crystal	space group	case	theory	remark	result	experiment
Ni2CuIn4	I4/mmm, no. 139	-	HSE06	doubtful	average DOS within approximately ±0.2 eV of the Fermi level 0.253 states/eV per atom	-
cotunnite HfO2	Pnma, no. 62	-1% uniaxial strain along [010]	PBEsol	-	frequency of the lowest Γ-point optical mode (negative values denote imaginary frequencies) 85.93 1/cm; average electronic part of the relative permittivity 5.785; n_avg (long-wavelength limit, mean over directions) 2.405	unstrained HfO2 (phase not stated): electronic permittivity 4 (from refractive index squared), refractive index 2.08 (at 480 nm)
Cu2Al2SO3	Cm, no. 8	-	optB86b-vdW	-	calculated E_g 0.19 eV	-
Be2Mg2SeTe3	R3m, no. 160	-	HSE06	-	frequency of the lowest Γ-point optical mode (negative values denote imaginary frequencies) 31.21 1/cm	-
Ca3PBr3	Pm-3m, no. 221	-1.5% uniaxial strain along [001]	TASK	-	calculated lowest direct bandgap 2.781 eV	-
CaOBr	C2/m, no. 12	-	r2SCAN	doubtful: two programs disagree under PBEsol	mean atomic volume 22.4 A^3/atom	-
ordered Cs1.5Na1.5As	R-3m, no. 166	-	SevenNet-l3i5 (machine-learned potential)	-	formation energy per atom -0.31 eV atom⁻¹	-
NbWCN	Pmn2_1, no. 31	-	HSE06	doubtful: it includes the strain energy of another functional's geometry	formation energy per atom -0.66 eV atom⁻¹	-
SrSnSSe	P4/mmm, no. 123	-	PET-MAD-S 1.6 (machine-learned potential)	-	formation energy per atom -1.41 eV atom⁻¹	-
Cd2Zn3S2Te3	R3m, no. 160	at 1.5 GPa	MACE-MPA-0 (machine-learned potential)	-	mean atomic volume 27.7 A^3/atom	-
Ta3Ga	P4/mmm, no. 123	-	RPA@r2SCAN	-	formation energy per atom -0.19 eV atom⁻¹	-
TiPd3	I4/mmm, no. 139	-	r2SCAN	-	lattice constant a 3.904 Å; cell parameter along the c axis 7.790 Å; mass per unit volume 10.27 g cm⁻³; average nearest-neighbor distance 2.757 Å; average bond length from Pd to its 12 closest atoms 2.758 Å	-
Mg2CdN2	C2/m, no. 12	-	SevenNet-l3i5 (machine-learned potential)	without LO-TO splitting	highest optical phonon frequency at Γ 589 1/cm	-
InSbSe3	Cmc2_1, no. 36	-	LDA	-	mean atomic volume 25.5 A^3/atom	-
K2CdBr2Cl2	C2/m, no. 12	-	PET-OMAD-S (machine-learned potential)	-	mean atomic volume 29.9 A^3/atom	-
NaCaAt3	P6_3/mmc, no. 194	-	WC	-	calculated lowest direct bandgap 1.621 eV	-
MgZnGe2As4	Pc	-	rev-vdW-DF2	-	electron effective mass m* 0.04 m_0	-
BaAg2Si2	I4/mmm, no. 139	+1% biaxial strain in the (110) plane	optB88-vdW	-	calculated E_g 0.00 eV	-
Sc2CH2	P-3m1	-	HISS	-	calculated E_g 0.00 eV	-
Sr2HgO2Cl2	C2/m, no. 12	+1% biaxial strain in the (001) plane, other dimensions held	HSE06+BSE	-	lowest direct exciton binding energy 1.407 eV; lowest optically allowed excitonic transition energy 4.545 eV; n_BSE(589 nm) 1.966	-
Nb4V2CN5	P3m1	-	PBEsol	-	single-crystal elastic constant C33 671.6 GPa; single-crystal elastic constant C44 166.1 GPa; Poisson's ratio ν_H in the Hill approximation 0.259; longitudinal sound velocity v_l (polycrystalline) 8.659 km/s; transverse sound velocity v_t of the polycrystalline aggregate 4.941 km/s; Debye temperature derived from elastic moduli 762.3 K	-
NbNiPt2	Pmmn, no. 59	-	PBEsol	-	frequency of the lowest Γ-point optical mode (negative values denote imaginary frequencies) 90.83 1/cm; λ_e-ph 0.233; electron mean free path λ (300 K) 9.842 nm	-
Ta2Nb2CN	Imm2, no. 44	-	optB88-vdW	-	calculated E_g 0.00 eV	-
VZrS3Se	Cm	-	r2SCAN+D3(BJ)	without LO-TO splitting	highest optical phonon frequency at Γ 352 1/cm	-